DFT results

We ran r²SCAN+rVV10 on Y<sub>3</sub>BiO<sub>4</sub>Cl<sub>4</sub> (space group Pmm2, No. 25) and found that its magnetization M is 0.0 μB/atom.
When Pd<sub>3</sub>Pt<sub>2</sub>ZnSe (space group Pmm2, No. 25) is calculated with DFT-PBEsol, the formation energy is -0.3 eV per atom.
When LiGeS (space group P-3m1, No. 164) is calculated with DFT-HSE06, the volume per atom is 20 A^3/atom.
We ran DFT-r2SCAN on Rb2In5As (space group P4/nmm) and found that its volume per atom is 32 A^3/atom.
When molybdenum trioxide-II is calculated with r²SCAN+D4, the smallest principal effective mass of holes is 0.92 m₀, the energy separation between the highest and second-highest valence bands at the VBM k-point is 0.00 eV and the electron effective mass averaged in the layer plane is 0.72 m₀.
When Ba<sub>5</sub>Ga (space group P4/mmm, No. 123) is calculated with PBEsol with the coupling to phonons, the linear specific heat coefficient is 64.37 mJ/(mol K²).
When Zr<sub>3</sub>Te (space group I-4, No. 82) is calculated with r²SCAN+rVV10, from the Fermi surface, the mean free-carrier plasma frequency ω<sub>pl</sub> is 1.40 eV.
When Sr<sub>4</sub>Sb<sub>2</sub>O (space group I4mm, No. 107) is calculated with r²SCANh, the formation energy is -1.8 eV per atom.